DFT results

Formula; Symmetry; System; Functional; Remark; Result
amorphous InGaZnO4 cooled from the melt at 3 K/ps; -; 96 O atoms, quenched structure 7, no defects; HSE06 on r2SCAN geometries; "such values missed their lab check; a learned potential made the glass"; "mean size of the quadrupole coupling C_Q of ¹⁷O (over all) 3.81 MHz; mean size of the quadrupole coupling C_Q of ¹⁷O (over the 47 bonded to 3 metals) 5.03 MHz; mean size of the quadrupole coupling C_Q of ¹⁷O (over the 47 bonded to 4 metals) 2.63 MHz"
hydrogen loss from the Cp ligand on Al/Sc-terminated Al3Sc(111) (C₅H₅* → cyclo[CCHCHCHCH]* + H*); -; -; r2SCAN+rVV10//rev-vdW-DF2; the same calculation in rev-vdW-DF2 missed its lab check; activation barrier from the adsorbed reactant 1.63 eV
hydroxylated monoclinic HfO2(-111) with 2.3×10¹⁴ cm⁻² terminal and 2.3×10¹⁴ cm⁻² bridging OH groups; -; "reaction O-H* + (O)2Hf(NMe2)2* → (O)3Hf(NMe2)* + HNMe2 (later ligand exchange; following O-H* + Hf(NMe2)4 → O-Hf(NMe2)3* + HNMe2 and then O-H* + O-Hf(NMe2)3* → (O)2Hf(NMe2)2* + HNMe2; the grafted Hf is bonded to four O of the surface), slab model with a 1.31 nm² lateral cell"; rev-vdW-DF2//r2SCAN+rVV10; "not checked against measurements; may be largely strain; the initial surface has a lower form"; "reaction energy (to the separated products) 1.68 eV; reaction energy (to the adsorbed products, before desorption) 0.03 eV"
monoclinic ZrO2; #14; missing O atom, oxygen site having 3 zirconium neighbours, mean distance 2.09 Å, excess of spin-up over spin-down worth 0 μB at charge +2 and 1 μB at charge +1; HISS; "the host also self-traps holes; such values missed their lab check"; emission width at 0 K (hole capture at charge +1) 0.56 eV
CoCp2 adsorbed on bare TiN(100); -; undissociated, 0.86 molecules/nm²; r2SCAN+rVV10; -; "shortest bond from adsorbate C to surface Ti 2.75 Å; largest change in Co-C bond length on adsorption 0.070 Å; largest change in C-C bond length on adsorption -0.030 Å"
the aqueous reaction HOCl + Si(OH)(SiH3)3 → HCl + Si(OH)(SiH3)2(OSiH3); -; undissociated molecules at 1 mol/L in pure water, no explicit solvent; PBE0-D3(BJ)/SMD//B3LYP-D4; checked against only a few measurements; Gibbs energy of reaction at 25 °C -405.8 kJ/mol
a-Si:H with C_H = 10 at.% (simulation cell: H12Si108); -; one Ne atom, at the bottleneck of one cell, ring of 8 Si atoms, centered 2.29 Å from the nearest atom of the unperturbed glass, shortest Ne–Si distance 2.47 Å; r2SCAN on r2SCAN+rVV10 geometries; "not checked against measurements; a learned potential made the glass"; "barrier to permeation (highest point of the easiest path through the glass, relative to the free gas) 2.21 eV; barrier to diffusion (highest point of the easiest path through the glass, relative to the lowest site) 1.95 eV"
reaction Ni(tmeda)Cl2* → Ni(tmeda)Cl* + Cl* on Al/Ni-terminated NiAl(110); -; tmeda: tetramethylethylenediamine; harmonic transition-state theory on rev-vdW-DF2; "this method missed its lab check on barriers; further bonds break past the saddle"; "log10 of the forward rate constant in s⁻¹ (200 °C) 10.5; log10 of the forward rate constant in s⁻¹ (300 °C) 10.9; log10 of the forward rate constant in s⁻¹ (400 °C) 11.2; log10 of the backward rate constant in s⁻¹ (300 °C, per site at unit coverages) 2.8; log10 of the reaction probability per collision from the gas (300 °C) 0.0"
GeH2F + F⁻ channel of DEA to gaseous GeH2F2; -; -; CCSD(T)//ωB97X-D3(BJ); not checked against measurements; thermochemical threshold energy at 0 K 2.26 eV
amorphous SiO2 with 4.1 OH per nm²; -; "reaction O-[C3H9Si]* + Ru(EtCp)2 → O-Ru(EtCp)* + [C3H9Si]EtCp (Ru(EtCp)2 = bis(ethylcyclopentadienyl)ruthenium) at a full inhibitor layer of (diethylamino)trimethylsilane (bound by SiMe3(NEt2) + H* → SiC3H9* + C4H11N; 2.8 per nm²), 1.45 nm² cell, gas at 10 Pa"; transition-state theory on optB88-vdW//r2SCAN+rVV10; "not checked against measurements; a structure isn't fully relaxed; from a constrained structure, not a true saddle; one patch of a glass that a learned potential made; the final products' energy is unknown; the slab has a lower form; with estimated vibrations"; "log10 of the net rate per site in s⁻¹, ignoring competing reactions (150 °C) -29.0; log10 of the net rate per site in s⁻¹, ignoring competing reactions (250 °C) -24.1; log10 of the net rate per site in s⁻¹, ignoring competing reactions (350 °C) -20.7"
4H-SiC(000-1) with bilayer-height steps and H termination away from the reaction site; -; reaction Cl* + H* → HCl(g) (recombinative desorption) at an atom of a step's edge and the lower terrace's nearest (Si-Cl and C-H), slab model with a 2.62 nm² lateral cell; r2SCAN+rVV10; the saddle may be that of another motion; "Cl-H distance at the transition state (a bond that the reaction forms) 1.31 Å; C-H distance at the transition state (a bond that the reaction breaks) 2.66 Å; Si-Cl distance at the transition state (a bond that the reaction breaks) 3.97 Å; lower bound on the transition state's imaginary frequency 243 cm-1"
homogeneous gas-phase silylation step AlCl3 + SiH4 → Al(SiH3)Cl2 + HCl; -; -; ωB97M-V//ωB97X-D3(BJ); not checked against measurements; "reaction enthalpy at 298 K 144.8 kJ/mol; Gibbs energy of reaction at 100 °C and 1 bar 134.9 kJ/mol; Gibbs energy of reaction at 200 °C and 1 bar 132.5 kJ/mol; Gibbs energy of reaction at 300 °C and 1 bar 130.1 kJ/mol; Gibbs energy of reaction at 400 °C and 1 bar 127.6 kJ/mol"
amorphous In-Ga-Zn oxide (In:Ga:Zn = 1:1:2); -; "H atom (of a hydroxyl; nearest O at 0.967 and 2.64 Å; its O has Zn at 2.00 Å (which has 4 O), Zn at 2.04 Å (4 O), In at 2.39 Å (6 O); H at 2.10 Å) at an O vacancy holding two H (charge +2; as one H on metal and a hydroxyl; the missing O was bonded to 2 In and 2 Zn; nearest metals In at 2.0 Å, Zn at 2.5 Å, In at 2.8 Å, Zn at 3.1 Å and Zn at 3.5 Å)"; HSE06 on r2SCAN geometries; "such values missed their lab check, which had only other elements; a learned potential made the glass"; "quadrupole coupling C_Q of ²H 0.301 MHz; field-gradient asymmetry η 0.02"
perovskite SrTiO3 with 1 Ti replaced by Zr in a supercell of 4 formula units; -; (110) film coherently strained to SrRuO3, space group P1, pseudocubic axes with a ≤ b; r2SCAN+rVV10; "this method missed its lab check; for one orientation of the dopants; the cell is polar, so this may be a frozen ferroelectric's response; r2SCAN+rVV10 missed a lab check of how strain shifts anatase's soft mode; omits the quantum motion that keeps real SrTiO3 non-polar"; "soft-mode frequency along a 101 cm-1; soft-mode frequency along b 44 cm-1; soft-mode frequency along c 137 cm-1; soft-mode share of the ionic permittivity along a 0.18; soft-mode share of the ionic permittivity along b 0.18; soft-mode share of the ionic permittivity along c 0.23"
(2×1)-reconstructed Si(100) surface with each dimer atom capped by a single Cl; -; etch step (*Si)2(*SiCl)SiCl + Br2(g) → (*Si)2SiBrCl + *SiBrCl (Br2 breaking the Si-Si dimer bond), simulation box with 1.18 nm² in-plane area; r2SCAN+rVV10; a ligand bridges two atoms, which the equation doesn't show; "length of the new Si-Br bond in the product (shorter of two) 2.30 Å; length of the new Si-Br bond in the product (longer of two) 2.31 Å"
amorphous In-Ga-Zn oxide (In:Ga:Zn = 1:3:6); -; "Zn atom (bonded to 4 O; 2.52 Å from the defect) at interstitial H (charge +1; as a hydroxyl; nearest metals Zn at 2.5 Å, In at 2.5 Å, Zn at 2.8 Å, In at 2.8 Å and Zn at 2.8 Å)"; r2SCAN; "not checked against measurements; a learned potential made the glass; without the cell's charged background, about 0.2 eV higher per unit of positive charge; with the core hole its sign may differ"; "initial-state Zn 1s binding-energy shift (relative to its element's mean in the defect-free film) 0.18 eV; initial-state Zn 1s binding-energy shift (relative to the same atom without the defect) 0.16 eV"
BH2OC(CH3)(CHC(CH3)(O))(ads) on Cu(111); -; -; detailed balance with unit sticking on r2SCAN+rVV10//rev-vdW-DF2; the same calculation in rev-vdW-DF2 missed its lab check on binding energies; "log10 of the desorption rate constant in s⁻¹ (200 °C) 10.6; log10 of the desorption rate constant in s⁻¹ (300 °C) 11.7; log10 of the desorption rate constant in s⁻¹ (400 °C) 12.5"
gaseous BS; -; name: boron monosulfide; ωB97M-V//ωB97X-D3(BJ); -; "change in the cation's energy on relaxing from the neutral's geometry -0.16 eV; change in the anion's energy on relaxing from the neutral's geometry -0.10 eV"
C interstitial near the SiO2/4H-SiC(11-20) interface; -; 0.9 Å into the amorphous SiO2 from interface 1, bonded to 1 C + 1 O at charge +2, bonded to 1 O at charge -2; HISS; "one site in one model; includes a wider rearrangement of the stack; the defect moves or rebonds away from this site; not converged with the cell's size; its depth differs with its charge; the same calculation in HSE06 missed its lab check"; "effective correlation energy U (charge 0) 4.20 eV; effective correlation energy U (charge -1) -1.22 eV"
Cu2O(100) with 5.6 bridging OH per nm² (a model of copper's native oxide), carrying the product of O-H* + Ru(PhEt)(Et-chd) → O-Ru(PhEt)(Et-chd·H)*; -; H2 adsorbed, 1.43 nm² cell; optB88-vdW//r2SCAN+rVV10; not checked against measurements; molecular adsorption energy (negative if bound) -0.13 eV
wurtzite AlN; #186; substitutional H on the N site, -1 charge state, spin 1/2, H relaxed to an interstitial-like position next to its vacated site; HSE06; from a small supercell, whose images affect the defect strongly; "distance from H to Al (the nearest Al among the neighbors of H and of its starting site) 1.70 Å; distance from H to Al (the 2nd nearest Al among the neighbors of H and of its starting site) 1.95 Å; distance from H to Al (the 3rd nearest Al among the neighbors of H and of its starting site) 1.97 Å; distance from H to N (the 2 nearest N among the neighbors of H and of its starting site) 2.33 Å; distance from H to Al (the 4th to 5th nearest Al among the neighbors of H and of its starting site) 2.40 Å; distance from H to N (the 3rd to 4th nearest N among the neighbors of H and of its starting site) 2.45 Å"
bare Ru(0001) surface; -; "reaction HfCp(NMe2)3 → C11H22HfN3* + H* (by C-H scission; HfCp(NMe2)3 = (cyclopentadienyl)tris(dimethylamido)hafnium) at a full inhibitor layer of 1,3-dimethylimidazol-2-ylidene (bound by IMe → C5H7N2* + ½ H2; 3.8 per nm²), less one molecule per cell,, 1.57 nm² of surface per supercell"; r2SCAN+rVV10; not checked against measurements; "transition-state energy (relative to the separated reactants) 0.41 eV; activation barrier (from the adsorbed state) 1.57 eV; shift of the transition-state energy by the inhibitor (inhibited less uninhibited surface, each at its best site) 3.47 eV"
wurtzite GaN; -; H interstitial next to a missing Ga atom, charge -2, Cs symmetry, local vibrational mode: the 4th highest of 4, mostly of atoms other than the defect's H, in a phonon gap; r2SCAN; its lab check passed, but had no case like this; "isotope shift of the harmonic wavenumber (D in place of the defect's H) -11.3 cm-1; harmonic H/D wavenumber ratio (D in place of the defect's H) 1.024; isotope shift of the harmonic wavenumber (¹⁵N in place of ¹⁴N at an N 1.03 Å from the defect's H) -11.2 cm-1"
the gas-phase dissociation NbEtF4⁺ → NbF4⁺ + C2H5; -; -; ωB97M-V//ωB97X-D3(BJ); not checked against measurements; dissociation energy at 0 K 1.08 eV